LiIr (P-6m2)
functional: AM05
remark: doubtful
average electron speed at the Fermi level: 4.915 10⁵ m/s

Er-Pd-Ag compound Er2PdAg (P4/mmm, No. 123)
functional: MS1
remark: doubtful
average electron speed at the Fermi level: 1.748 10⁵ m/s

Au-Cu compound AuCu (Pm-3m, No. 221)
functional: vdW-DF-cx
remark: doubtful
average electron speed at the Fermi level: 11.10 10⁵ m/s

MoRu (P21/m)
functional: SCAN
remark: doubtful
average electron speed at the Fermi level: 4.529 10⁵ m/s

tin carbide Sn3C (R-3m, No. 166)
functional: BEEF-vdW
remark: doubtful
average electron speed at the Fermi level: 8.955 10⁵ m/s

Hf-Nb-In compound Hf2NbIn (P4/mmm, No. 123)
functional: HSE12
remark: doubtful
average electron speed at the Fermi level: 5.447 10⁵ m/s

Nb-Zn compound NbZn (P2_1/m, No. 11)
functional: DFT-r2SCAN
remark: doubtful
average electron speed at the Fermi level: 3.267 10⁵ m/s

B2 FeSi, +2% biaxial strain in the (001) plane
functional: DFT (LDA)
remark: doubtful
average electron speed at the Fermi level: 1.737 10⁵ m/s

Cu3Cd (Pm-3m)
functional: WC
remark: doubtful
average electron speed at the Fermi level: 11.01 10⁵ m/s

Ir-Pt compound IrPt (Pmma, No. 51)
functional: DFT (LDA)
remark: doubtful
average electron speed at the Fermi level: 3.169 10⁵ m/s

Ag-Al compound AgAl3 (Pmmm, No. 47)
functional: DFT (LDA)
remark: doubtful
average electron speed at the Fermi level: 11.39 10⁵ m/s

Ti2WPt (Fm-3m), on the lattice of Ti2WCu
functional: DFT-r2SCAN
remark: doubtful
average electron speed at the Fermi level: 3.616 10⁵ m/s